Computed values

* the gas-phase reaction Ir(acac)3 + H2 → IrH(acac)2 + Hacac, acac: acetylacetonato: ωB97M(2)//PBE0-D3(BJ) (remark: not checked against measurements) molar enthalpy of reaction, Δ_rH_m, at 298 K 90.8 kJ/mol
* gas-phase reaction cyclo[C(CH3)(SiI3)CHCHCHCH] → cyclo[C(CH3)(SiI2)CHCHCHCH] + I: ωB97M(2)//PBE0-D3(BJ) (remark: not checked against measurements) 298 K enthalpy of reaction 296.3 kJ/mol
* gas-phase reaction MoCl6 + H2O → MoCl5(OH) + HCl: CCSD(T)//PBE0-D3(BJ) (remark: not checked against measurements) molar enthalpy of reaction, Δ_rH_m, at 298 K -11.3 kJ/mol
* the gas-phase protolysis SiH4 + HCl → SiH3Cl + H2: PW6B95-D3(BJ)//ωB97X-D3(BJ) H(products) − H(reactants) at 298 K -76.1 kJ/mol
* gas-phase reaction In(OMe) → InH + HCHO: CCSD(T)//PBE0-D3(BJ) (remark: not checked against measurements) molar enthalpy of reaction, Δ_rH_m, at 298 K 181.4 kJ/mol
* gas-phase reaction Nb(CH3)3Cl2 → Nb(CH2)(CH3)Cl2 + CH4: RPBE//PBE0-D3(BJ) (remark: not checked against measurements) 298 K enthalpy of reaction 2.4 kJ/mol
* gas-phase reaction Hf(N(CH3)2)4 → Hf(CH3NCH2)(N(CH3)2)2 + HN(CH3)2: ωB97M(2)//PBE0-D3(BJ) (remark: not checked against measurements) 298 K enthalpy of reaction 252.9 kJ/mol
* MoI₄ + Si₂H₆ → MoHI₃ + SiH₃SiH₂I (gas-phase ligand exchange): CCSD(T)//ωB97X-D3(BJ) (remark: not checked against measurements) H(products) − H(reactants) at 298 K 54.0 kJ/mol
* the gas-phase reaction Co(Me-amd)2 → Co(Me-amd) + Me-amd, Me-amd: N,N'-dimethylacetamidinate: RPBE//PBE0-D3(BJ) (remark: not checked against measurements; a ground state's spin is unsure) 298 K enthalpy of reaction 315.0 kJ/mol
* gas-phase oxidative addition of HCl to Co(CH₂CHCH₂)(CO)₂ to form CoH(CH₂CHCH₂)Cl(CO)₂: CCSD(T)//ωB97X-D3(BJ) (remark: the same calculation in ωB97M-V missed its lab check on transition metals' reaction enthalpies; a large T1 diagnostic; a species has a lower, rearranged form; the path may end in a higher isomer of the product) H(products) − H(reactants) at 298 K -43.4 kJ/mol
* gas-phase reaction Mo(N(CH3)2)4 + SiH3NHSiH3 → Mo(N(SiH3)2)(N(CH3)2)3 + HN(CH3)2, second reactant: a molecular model of an imide bridge; surface modeled: silicon nitride: r²SCAN-D4//ωB97X-D3(BJ) (remark: not checked against measurements) H(products) − H(reactants) at 298 K -5.6 kJ/mol
* the gas-phase reaction In(NMe2)3 + NH3 → In(NH2)(NMe2)2 + HNMe2: PBE0-D3(BJ) (remark: not checked against measurements) molar enthalpy of reaction, Δ_rH_m, at 298 K -5.6 kJ/mol, ΔS_rxn at 298 K and 1 bar 46 J/(mol K)
* gas-phase oxidative addition Rh(EtCp)(CO) + SiH4 → RhH(EtCp)(SiH3)(CO): r²SCAN-D4//ωB97X-D3(BJ) (remark: the same calculation in ωB97M-V missed its lab check on transition metals' reaction enthalpies) H(products) − H(reactants) at 298 K -219.3 kJ/mol
* gas-phase reaction MoCp2H2 + H2 → MoCpH3 + CpH: PBE0-D3(BJ) (remark: not checked against measurements; a ground state's spin is unsure) molar enthalpy of reaction, Δ_rH_m, at 298 K 317.5 kJ/mol, ΔS_rxn at 298 K and 1 bar 107 J/(mol K)
* gas-phase abstraction Ru(dmbd)(CO)3 + CH3 → Ru(CH3C(CH2)C(CH2)CH2)(CO)3 + CH4, dmbd: 2,3-dimethylbutadiene: r²SCAN-D4//ωB97X-D3(BJ) (remark: the same calculation in ωB97M-V missed its lab check on transition metals' reaction enthalpies) H(products) − H(reactants) at 298 K -52.4 kJ/mol
* gas-phase reaction CHCF → CHC + F: ωB97M-V//PBE0-D3(BJ) (remark: not checked against measurements) 298 K enthalpy of reaction 558.9 kJ/mol